Crystal	Symmetry	Case	Method	Remark	Result
Ga3AlP4	P-43m, No. 215	Co(Al) defect, an ordered alloy	r2SCAN with HSE06 band edges	such peaks were too low in GaN; this method missed its lab check on levels	photoluminescence peak energy for radiative recombination of a conduction-band electron with the defect in charge state 0 1.40 eV
InAlP2	P-4m2, No. 115	Ni(i) defect	r2SCAN with HSE06 band edges	a lower state may be missing; such peaks were too low in GaN	photoluminescence peak energy for radiative recombination of a conduction-band electron with the defect in charge state +1 1.40 eV
ceria (cerium dioxide)	Fm-3m, No. 225	B(i) defect	r2SCAN with HSE06 band edges + a polaron self-interaction correction	a lower state may be missing; such peaks were too low in GaN	PL peak position for radiative hole capture by the +2 charge state 2.28 eV
GeAsSe	Pnna, No. 52	Mn(i) defect	r2SCAN+rVV10 with HSE06 band edges	a lower state may be missing; a charge may not be stable; such peaks were too low in GaN	PL peak position for radiative hole capture by the +1 charge state 0.67 eV
HZO	P-1, No. 2	Ce(Hf) defect, an ordered alloy	r2SCAN with HSE06 band edges	such peaks were too low in GaN; not checked against measurements	PL peak position for radiative hole capture by the -1 charge state 2.85 eV
hexagonal La2O3	P-3m1	Cu on La's site	r2SCAN with HSE06 band edges	such peaks were too low in GaN; this method missed its lab check on levels	photoluminescence peak energy for radiative recombination of a conduction-band electron with the defect in charge state -1 0.91 eV
silicon carbodiimide nitride	Aea2, No. 41	vanadium atom occupying a Si lattice site	r2SCAN with HSE06 band edges	such peaks were too low in GaN; this method missed its lab check on levels	PL peak position for radiative hole capture by the -1 charge state 2.30 eV
InAl3P4	P-43m, No. 215	Si(P) defect, an ordered alloy	r2SCAN with HSE06 band edges	such peaks were too low in GaN; this method missed its lab check on levels	photoluminescence peak energy for radiative recombination of a conduction-band electron with the defect in charge state 0 1.38 eV
rhombohedral BTO	R3m, No. 160	Mo(Ba) defect	r2SCAN with HSE06 band edges	a charge may not be stable; such peaks were too low in GaN	PL peak position for radiative hole capture by the +3 charge state 1.18 eV
Al4Sb3As	P-43m, No. 215	Ba(Al) defect, an ordered alloy	r2SCAN+rVV10 with HSE06 band edges	such peaks were too low in GaN; this method missed its lab check on levels	photoluminescence peak energy for radiative recombination of a conduction-band electron with the defect in charge state 0 0.59 eV
luzonite Ga3AlAs4	-	Ru(Ga) defect, an ordered alloy	r2SCAN with HSE06 band edges	such peaks were too low in GaN	photoluminescence peak energy for radiative recombination of a conduction-band electron with the defect in charge state +1 0.72 eV
Al8SbAs7	F-43m, No. 216	Ba(Al) defect, an ordered alloy, on the 16e site with 4 As neighbours at a mean 2.48 Å	r2SCAN with HSE06 band edges	such peaks were too low in GaN; this method missed its lab check on levels	photoluminescence peak energy for radiative recombination of a conduction-band electron with the defect in charge state 0 0.60 eV